{"formula": "WMo3Se8", "sg": "P-6m2", "case": "+0.75% uniaxial strain along [11-20]", "xc": "PET-OMAD-S+D3(BJ) (machine-learned potential)", "energy relative to the unstrained cell [meV/atom]": 0.585, "uniaxial stress, positive in tension [GPa]": 1.321}
{"formula": "TiIrCoAl", "sg": "F-43m", "xc": "PBEsol", "net magnetic moment [μB per atom]": 0.25}